Computed values

vdW-DF gives neutral V_Ti in titanium(IV) carbide (No. 166) (under +3% of biaxial strain in the (111) plane, 32-atom cell) a DOS within ~0.4 eV of EF of 0.240 states/eV per atom.
optB88-vdW predicts that NbTaS3Se (No. 156) (remark: doubtful) has a DOS within ~0.4 eV of EF of 0.665 states/eV per atom.
PBEsol gives NbSrO3 (No. 12) a DOS within ~0.4 eV of EF of 0.240 states/eV per atom.
PBEsol gives Heusler SnFe2Ti (No. 225) a DOS within ~0.4 eV of EF of 0.508 states/eV per atom.
PBE predicts that VTi2WO8 (No. 35) has a DOS within ~0.4 eV of EF of 0.458 states/eV per atom, a spin polarisation in the vicinity of the Fermi level of 51.13 % and a max. atomic spin moment ms of 1.355 μ_B.
PBE gives Co2IrTa (No. 123) a DOS within ~0.4 eV of EF of 0.888 states/eV per atom.
PBEsol gives Al3Ga (No. 65) a DOS within ~0.4 eV of EF of 0.394 states/eV per atom.
r2SCAN+rVV10 gives Bi_V in VWS3Se (No. 156) (1 in 4) a DOS within ~0.4 eV of EF of 0.236 states/eV per atom, a spin polarisation in the vicinity of the Fermi level of 9.44 %, a M_tot per cell of 3.943 μ_B and a max. atomic spin moment ms of 1.128 μ_B.
PBEsol predicts that Te_Cl in Fe2Sr3O5Cl2 (No. 139) (25% Te) (remark: not the ground state) has a DOS within ~0.4 eV of EF of 0.333 states/eV per atom, a spin polarisation in the vicinity of the Fermi level of -28.12 %, a M_tot per cell of 13.72 μ_B and a max. atomic spin moment ms of 2.768 μ_B.
r2SCAN gives neutral W_V in W2VN3 (No. 187) (24-atom cell) a DOS within ~0.4 eV of EF of 0.466 states/eV per atom.
SCAN predicts that a neutral Co-on-Ni antisite in CoNi2Si6 (Immm) (36-atom cell) has a DOS within ~0.4 eV of EF of 0.153 states/eV per atom.
PBEsol gives S_Sb in gamma-magnesium silver antimonide (1 in 8) a DOS within ~0.4 eV of EF of 0.195 states/eV per atom.